DFT results

1. Al4CuRu(11-20) [R-3m], t_film = 8.2 Å: GGA-PBE work function Φ 4.5 eV
2. ordered Zr0.25Hf0.75O2(100) [Cmmm], t_film = 6.8 Å: r²SCAN electron affinity (EA) 3.2 eV
3. Al2GaP2As(010) [Imm2], t_film = 7.8 Å: HSE06@PBE calculated band gap 1.9 eV
4. Bi2MnTe4 [R-3m], two-dimensional crystal, 2 ML: rSCAN IP 4.8 eV
5. TiGe2O6 [C222]: r²SCAN mean Ge–neighbor distance (4 nearest neighbors) 1.737 angstrom
6. ordered Ba0.2Sr0.8 [R-3m]: LAK N(E) within ~0.4 eV of EF 1.173 states/eV per atom
7. Ti2Si3C5 [P3m1], substitutional vanadium on the Ti site (site 1 of 2), site fraction 1/6: r²SCAN a-axis length 3.160 angstrom, c lattice constant 13.09 angstrom, mean distance between the dopant and its 4 nearest neighbours 1.920 angstrom, relative change in volume per atom -0.942 %
8. Ag3LiO2 [R-3m]: GGA-PBE a-axis length 6.689 angstrom, c lattice constant 7.773 angstrom, ρ 5.996 g/cc, mean NN distance 1.943 angstrom, mean Li–neighbor distance (2 nearest neighbors) 1.798 angstrom; vs measured: Ag3LiO2 (Ibam): density 7.04 g/cm³
9. 2H-tin disulfide, two-dimensional crystal, 3 ML: HSE IP 7.2 eV; vs measured: SnS2 (P-3m1): ionisation energy 6.44 eV (single crystal, 300 K, slight surface contamination, possible band bending, XPS)
10. SnIn5 [C2/m]: GGA-PBEsol separation of the closest pair of atoms 3.240 angstrom
11. FeSbS(010) [P21/c], t_film = 8.8 Å: PET-OMAD-S (machine-learned potential) surface energy σ 1.0 J m⁻²
12. Hf2CN [C2/m]: PET-OMat-S (machine-learned potential) ΔHf -1.5 eV atom⁻¹